DFT results

According to DFT (r2SCAN), vanadium indium antimonide (V6InSb) (No. 200) has a magnetic moment of 0.0 μB/atom.
At the DFT (r2SCAN) level, yttrium molybdenum nitride (YMo4N5) (No. 29) shows a magnetic moment of 0.0 μB/atom.
At the rev-vdW-DF2 level, SnGeS3 (No. 11) shows a magnetic moment of 0.0 μB/atom.
According to hybrid DFT (HSE06), copper cobalt oxide (Cu3Co4O7) (No. 160) has a magnetic moment of 0.0 μB/atom.
At the hybrid DFT (HSE06) level, potassium molybdenum oxide (KMoO2) (No. 166) shows a magnetic moment of 0.0 μB/atom.
At the r2SCAN+rVV10 level, pentahydrite (MgSO4·5H2O) shows a magnetic moment of 0.0 μB/atom.
At the DFT (r2SCAN) level, Sc2W (P4/nmm) (remark: the magnetic order is undecided) shows a magnetic moment of 0.6 μB/atom.
At the r2SCAN+rVV10 level, bismuth platinum oxide (Bi2PtO6) (No. 29) shows a magnetic moment of 0.0 μB/atom.
At the r2SCAN+rVV10 level, ordered MgTe0.8S0.2 (No. 82) shows a magnetic moment of 0.0 μB/atom.
At the hybrid DFT (HSE06) level, MgCd2FeSn2O8 (No. 17) shows a magnetic moment of 0.0 μB/atom.
According to DFT (r2SCAN), Mn7C (Cmcm) has a magnetic moment of 0.0 μB/atom.
At the DFT-PBEsol level, perovskite SrRhO3 shows a magnetic moment of 0.0 μB/atom.
At the DFT (r2SCAN) level, the Co-Ga-Al compound CoGaAl (No. 10) (remark: the magnetic order is undecided) shows a magnetic moment of 0.0 μB/atom.
At the DFT (r2SCAN) level, the Nb-V-Cu compound Nb2V5Cu3 (No. 10) shows a magnetic moment of 0.0 μB/atom.
At the DFT (r2SCAN) level, Y5C3P (No. 194) shows a magnetic moment of 0.0 μB/atom.
At the DFT (r2SCAN) level, LiSi2N3 (Imm2) shows a magnetic moment of 0.0 μB/atom.